Computed values

RPBE//r2SCAN+rVV10 gives the reaction AlCl3(g) → AlCl2* + Cl* (dissociative adsorption) at two bonded surface atoms (bare Si and bare Si) on otherwise H-passivated Si(110) surface (A = 1.25 nm² per surface cell) (remark: r2SCAN+rVV10 missed its lab check on barriers; a higher saddle may lie on the way; the saddle covers only a later part of the step; the saddle covers only part of the step) an activation energy for the back reaction of -0.01 eV. r²SCAN gives a Zn atom (bonded to 4 O; 3.57 Å from the defect) at interstitial H (charge -1; as a hydroxyl; nearest metals Zn at 2.2 Å, Zn at 2.5 Å, Ga at 2.7 Å, Ga at 2.8 Å and Ga at 3.0 Å) in amorphous Ga-Zn mixed oxide with a molar Ga-to-Zn ratio of 1:1 (remark: such values missed their lab check; a learned potential made the glass; metals trap two of the electrons) a C_Q (e²qQ/h) of ⁶⁷Zn of 23.6 MHz and an electric field gradient asymmetry parameter of 0.76. r2SCAN ΔSCF on r2SCAN+rVV10 geometries predicts that a surface Al atom (bonded to 3 O, and to F of the adsorbate; 0.3 Å above the adsorbate-free surface's top heavy atom; Al-O 1.68 to 1.78 Å, Al-adsorbate F 1.89 Å) beside intact adsorbed SF4 on bare α-Al2O3(0001) (coverage 0.73 per nm²) (remark: its lab check passed, but had no case like this; partly dissociated, with a bond stretched by over 18%; at best metastable, as a reacted form is lower) has an Al 2p3/2 binding energy shift relative to the substrate peak of 0.76 eV, an Al 2p3/2 core-level shift excluding final-state screening, relative to the same line of the substrate of 0.34 eV and a screening component of the substrate-referenced aluminum 2p3/2 binding-energy shift of 0.42 eV. PBEsol on HSE06 geometries gives yttrium-site calcium paired with oxygen-site fluorine in cubic yttrium oxide (charge -1, spin 1/2, on the Y site with 6 O at a mean 2.28 Å, about C1 symmetry, nucleus: Y with 6 O at 2.24 to 2.38 Å, 3.82 Å from the atom with the most spin) a net spin within the atom's Voronoi cell of 0.125 electrons. r²SCAN predicts that an In atom (bonded to 5 O; to 6 O without the defect; 2.64 Å from the defect) at an O vacancy holding one H (charge +1; as H on metal; the missing O was bonded to 1 In and 3 Zn; nearest metals Zn at 2.0 Å, Zn at 2.2 Å, In at 2.6 Å, Zn at 2.7 Å and Zn at 3.2 Å) in amorphous In-Zn oxide (In:Zn = 1:5) (remark: not checked against measurements; a learned potential made the glass; without the cell's charged background, about 0.2 eV higher per unit of positive charge; with the core hole its sign may differ) has an In 1s BE shift (initial state only) vs. mean In BE of the defect-free film of 0.18 eV and an initial-state ΔBE(In 1s) vs. the same atom without the defect of 0.29 eV. r2SCAN-D4//ωB97X-D3(BJ) gives the reactant complex of the gas-phase protolysis Mo((CH3)3CN)2(N(CH3)2)2 + HCOOH → Mo((CH3)3CN)2(N(CH3)2)(HCOO) + HN(CH3)2 (spin multiplicity 1) (remark: not checked against measurements) an enthalpy minus the summed enthalpies of the isolated reactants, all at 298 K of -48.7 kJ mol⁻¹. rev-vdW-DF2 gives an ordered monolayer of the alkyne C12H5F17 (R-C≡CH → RCC* + ½ H2, R = 1H,1H,2H,2H-perfluorodecyl) on bare Ru(0001) (2.65 molecules per nm², 1 per cell) a number of gauche defects in the tails of 0 per cell, an avg. no. of bonds to substrate of 6 per molecule and an average C(molecule)–Ru(surface) bond distance of 2.15 Å. LAK on r2SCAN geometries predicts that an H atom (of a hydroxyl; nearest O at 0.970 and 2.22 Å; its O has Zn at 2.05 Å (which has 4 O), In at 2.20 Å (6 O), In at 2.50 Å (6 O)) at interstitial H (charge +1; as a hydroxyl; nearest metals Zn at 2.4 Å, In at 2.5 Å, Zn at 2.7 Å, In at 2.7 Å and Ga at 3.0 Å) in amorphous 2:1:3 indium-gallium-zinc oxide (remark: such values missed their lab check, which had only other elements; a learned potential made the glass; includes a lasting rearrangement of the glass) has a quadrupolar coupling C_Q(²H) of 0.288 MHz and an electric field gradient asymmetry parameter of 0.02. r²SCAN gives an In atom (with a share of the trapped electrons; neighbours O at 2.19, 2.21, 2.24, 2.30 and 2.42 Å; nearest metal In at 2.86 Å; 2.58 Å from the defect) at an O vacancy holding one H (charge -1; as H on metal; the missing O was bonded to 3 In; nearest metals In at 1.4 Å, In at 2.2 Å, In at 2.6 Å, In at 3.6 Å and Ga at 3.8 Å) in amorphous 4:1:1 indium-gallium-zinc oxide (remark: not checked against measurements; a learned potential made the glass; metals trap two of the electrons, and in HSE06 such forms are almost never as stable as charge +1; includes a lasting rearrangement of the glass; without the cell's charged background, about 0.2 eV higher per unit of positive charge; with the core hole its sign may differ) an In 1s BE shift (initial state only) vs. mean In BE of the defect-free film of 0.27 eV and an initial-state ΔBE(In 1s) vs. the same atom without the defect of 0.45 eV. HSE predicts that Be on Ga's site next to Zr on Ga's site in β-Ga2O3 [C2/m] (charge +1, spin 1/2, on the Ga site with 4 O at a mean 1.84 Å and the Ga site with 6 O at a mean 2.00 Å, about C1 symmetry, nucleus: Ga with 6 O at 1.92 to 2.11 Å, 2.11 Å from the atom with the most spin) (remark: the isotropic part lacks core polarization) has an isotropic hyperfine parameter a(⁶⁹Ga) of -46.0 MHz and a ⁶⁹Ga anisotropic hyperfine parameter b (A∥ = a + 2b) of -0.81 MHz. r2SCAN-D4/SMD//B3LYP-D4 with no outer waters predicts that the aqueous conversion of [Ba(C6H5O2)(H2O)8]⁺ (capped square antiprismatic, singlet, ligand bound by 1 phenolic O, protonated at phenolic O) to [Ba(C6H5O2)(H2O)6]⁺ (pentagonal bipyramidal, singlet, ligand bound by 1 phenolic O, protonated at phenolic O) (balanced by liquid water; ligand, in any protonation state: catecholate) (remark: not checked against measurements) has a standard Gibbs free energy change at 25 °C of -0.1 kJ mol⁻¹. B2GP-PLYP-D3(BJ)//ωB97X-D3(BJ) predicts that the gas-phase dissociative ionization e⁻ + Mo(vtms)(CO)5 → Mo(CO)5 + SiMe3(vinyl)⁺ + 2 e⁻ (vtms: vinyltrimethylsilane) (remark: not checked against measurements) has a thermodynamic threshold (T = 0 K) of 10.54 eV.